Simulation summary

With r2SCAN, we obtain for an O atom (bonded to 1 Ga and 2 Zn; to 1 Ga and 3 Zn without the defect; 2.63 Å from the defect) at interstitial H (charge -1; as a hydroxyl; nearest metals Ga at 2.4 Å, Ga at 2.6 Å, Ga at 2.6 Å, Zn at 2.7 Å and Zn at 2.8 Å) in non-crystalline In–Ga–Zn oxide with [In]:[Ga]:[Zn] = 1:1:4 (remark: such values missed their lab check; a learned potential made the glass; it may ionize in a larger cell; metals trap two of the electrons, and in HSE06 such forms are almost never as stable as charge +1; includes a lasting rearrangement of the glass) a ¹⁷O quadrupolar coupling constant C_Q of 3.82 MHz and an EFG tensor asymmetry of 0.33.

Calculations on an O atom (bonded to 1 In and 3 Zn; 3.38 Å from the defect) at interstitial H (charge -1; as H on metal; nearest metals Zn at 1.8 Å, In at 2.0 Å, In at 2.1 Å, Zn at 2.9 Å and Zn at 2.9 Å) in non-crystalline In-Zn oxide of metal composition In:Zn = 1:2 with LAK on r²SCAN geometries (remark: such values missed their lab check; a learned potential made the glass; usually not the lowest form at this charge; includes a lasting rearrangement of the glass) yield a ¹⁷O quadrupolar coupling constant C_Q of -2.76 MHz.

Calculations on an O atom (bonded to 2 Ga and 2 Zn; 3.41 Å from the defect) at interstitial H (charge -1; as a hydroxyl; nearest metals Ga at 2.4 Å, Ga at 2.6 Å, Zn at 2.6 Å, Ga at 2.7 Å and Zn at 2.9 Å) in non-crystalline Ga-Zn oxide of metal composition Ga:Zn = 5:1 with r2SCAN (remark: such values missed their lab check; a learned potential made the glass; metals trap two of the electrons; includes a lasting rearrangement of the glass) yield a ¹⁷O quadrupolar coupling constant C_Q of -1.06 MHz and an EFG tensor asymmetry of 0.85.

Calculations on an O atom (bonded to 1 In and 3 Zn; 3.05 Å from the defect) at an O vacancy (charge +2; the missing O was bonded to 1 In and 3 Zn; nearest metals Zn at 2.4 Å, In at 2.4 Å, Zn at 2.5 Å, Zn at 2.7 Å and Zn at 2.9 Å) in non-crystalline In-Zn oxide of metal composition In:Zn = 1:3 with r2SCAN (remark: such values missed their lab check; a learned potential made the glass) yield a ¹⁷O quadrupolar coupling constant C_Q of 3.17 MHz and an EFG tensor asymmetry of 0.67.

Calculations on an O atom (of a hydroxyl; neighbours Ga at 1.83 Å (which has 4 O), Zn at 2.11 Å (5 O), In at 2.47 Å (4 O); H at 1.015 Å; 1.02 Å from the defect) at interstitial H (charge -1; as a hydroxyl; nearest metals Ga at 2.3 Å, Zn at 2.6 Å, Ga at 2.6 Å, In at 2.8 Å and In at 2.8 Å) in amorphous In-Ga-Zn oxide (In:Ga:Zn = 2:1:3) with r2SCAN (remark: such values missed their lab check; a learned potential made the glass; metals trap two of the electrons, and in HSE06 such forms are almost never as stable as charge +1; includes a lasting rearrangement of the glass) yield a ¹⁷O quadrupolar coupling constant C_Q of 4.24 MHz and an EFG tensor asymmetry of 0.70.

Calculations on an O atom (bonded to 1 Ga and 3 Zn; 3.99 Å from the defect) at an O vacancy holding one H (charge -1; as H on metal; the missing O was bonded to 1 Ga and 2 Zn; nearest metals Zn at 1.5 Å, Zn at 2.1 Å, Ga at 2.7 Å, Ga at 2.9 Å and Ga at 3.4 Å) in non-crystalline Ga-Zn oxide of metal composition Ga:Zn = 1:1 with LAK on r²SCAN geometries (remark: such values missed their lab check; a learned potential made the glass; metals trap two of the electrons) yield a ¹⁷O quadrupolar coupling constant C_Q of 3.88 MHz.

Calculations on an O atom (bonded to 1 Ga and 2 Zn; 3.04 Å from the defect) at an O vacancy with one H 2.2 Å away (charge -1; as H on metal; the missing O was bonded to 1 In and 3 Zn; the metals nearest to the vacant site are Zn at 1.5 Å, In at 1.9 Å, Zn at 2.4 Å, Zn at 2.5 Å and Zn at 3.7 Å) in non-crystalline In–Ga–Zn oxide with [In]:[Ga]:[Zn] = 2:1:2 with LAK on r²SCAN geometries (remark: such values missed their lab check; a learned potential made the glass; metals trap two of the electrons, and in HSE06 such forms are almost never as stable as charge +1) yield a ¹⁷O quadrupolar coupling constant C_Q of 4.34 MHz.

Calculations on an O atom (bonded to 2 Ga and 1 Zn; 2.80 Å from the defect) at an O vacancy holding two H (charge 0; as two H on metals; the missing O was bonded to 1 In and 3 Zn; nearest metals Zn at 1.8 Å, In at 1.9 Å, Zn at 2.0 Å, Zn at 3.2 Å and Zn at 3.2 Å) in underdense amorphous InGaZnO4 of density 4.75 g/cm³ with r2SCAN (remark: such values missed their lab check; a learned potential made the glass; includes a lasting rearrangement of the glass; the sign means little, as η is near 1) yield a ¹⁷O quadrupolar coupling constant C_Q of 4.77 MHz and an EFG tensor asymmetry of 0.97.

Calculations on an O atom (bonded to 2 In and 1 Zn; 2.39 Å from the defect) at an O vacancy holding one H (charge -1; as H on metal; the missing O was bonded to 4 In; nearest metals In at 1.8 Å, In at 2.1 Å, In at 2.5 Å, In at 2.5 Å and Ga at 3.4 Å) in amorphous In-Ga-Zn oxide (In:Ga:Zn = 4:1:1) with LAK on r²SCAN geometries (remark: such values missed their lab check; a learned potential made the glass; it may ionize in a larger cell; metals trap two of the electrons, and in HSE06 such forms are almost never as stable as charge +1) yield a ¹⁷O quadrupolar coupling constant C_Q of 5.21 MHz.

Calculations on an O atom (bonded to 3 In at 2.05 to 2.12 Å) in non-crystalline In-Ga oxide of metal composition In:Ga = 1:1 (sample 5, generated by quenching, no defect introduced) with r²SCAN with semicore states (remark: such values missed their lab check; a learned potential made the glass) yield a ¹⁷O quadrupolar coupling constant C_Q of 4.54 MHz.

Calculations on an O atom (bonded to 2 In and 1 Ga; 3.12 Å from the defect) at an O vacancy (charge +2; the missing O was bonded to 2 In and 1 Ga; nearest metals Ga at 1.8 Å, In at 2.0 Å, In at 2.5 Å, In at 3.4 Å and Zn at 3.5 Å) in non-crystalline In–Ga–Zn oxide with [In]:[Ga]:[Zn] = 3:1:1 with LAK on r²SCAN geometries (remark: such values missed their lab check; a learned potential made the glass; includes a lasting rearrangement of the glass) yield a ¹⁷O quadrupolar coupling constant C_Q of 5.80 MHz.

With HSE06 on r²SCAN geometries, we obtain for an O atom (bonded to 1 Ga and 3 Zn; 3.54 Å from the defect) at an O vacancy holding one H (charge -1; as H on metal; the missing O was bonded to 1 Ga and 3 Zn; nearest metals Zn at 1.8 Å, Zn at 1.9 Å, Zn at 1.9 Å, Ga at 2.3 Å and Zn at 3.2 Å) in non-crystalline Ga-Zn oxide of metal composition Ga:Zn = 1:2 (remark: such values missed their lab check; a learned potential made the glass; metals trap two of the electrons, and in HSE06 such forms are almost never as stable as charge +1) a ¹⁷O quadrupolar coupling constant C_Q of -2.49 MHz.

With HSE06 on r²SCAN geometries, we obtain for an O atom (bonded to 3 Ga; 3.78 Å from the defect) at an O vacancy (charge +2; the missing O was bonded to 1 In and 2 Ga; nearest metals Ga at 2.4 Å, In at 2.5 Å, Ga at 2.5 Å, In at 3.1 Å and Ga at 3.6 Å) in non-crystalline In-Ga oxide of metal composition In:Ga = 1:2 (remark: such values missed their lab check; a learned potential made the glass; includes a lasting rearrangement of the glass) a ¹⁷O quadrupolar coupling constant C_Q of 6.90 MHz.

With LAK on r²SCAN geometries, we obtain for an O atom (bonded to 1 In, 1 Ga and 1 Zn; 3.99 Å from the defect) at an O vacancy (charge +2; the missing O was bonded to 2 In and 1 Ga; nearest metals In at 1.7 Å, Ga at 2.1 Å, In at 2.5 Å, Ga at 2.8 Å and Zn at 3.0 Å) in amorphous In-Ga-Zn oxide (In:Ga:Zn = 2:3:1) (remark: such values missed their lab check; a learned potential made the glass; includes a lasting rearrangement of the glass) a ¹⁷O quadrupolar coupling constant C_Q of -4.83 MHz.

Calculations on an O atom (bonded to 3 Ga; 2.92 Å from the defect) at an O vacancy holding one H (charge +1; as H on metal; the missing O was bonded to 1 In and 2 Ga; nearest metals Ga at 1.7 Å, In at 2.2 Å, Ga at 2.8 Å, Ga at 3.0 Å and Ga at 3.3 Å) in non-crystalline In-Ga oxide of metal composition In:Ga = 1:5 with HSE06 on r²SCAN geometries (remark: such values missed their lab check; a learned potential made the glass; includes a lasting rearrangement of the glass) yield a ¹⁷O quadrupolar coupling constant C_Q of 5.01 MHz.

Calculations on an O atom (bonded to 1 In, 1 Ga and 1 Zn at 1.80 to 2.20 Å) in amorphous In-Ga-Zn oxide (In:Ga:Zn = 1:3:6) (defect-free, quenched sample 8) with LAK on r²SCAN geometries (remark: such values missed their lab check; a learned potential made the glass) yield a ¹⁷O quadrupolar coupling constant C_Q of 3.04 MHz.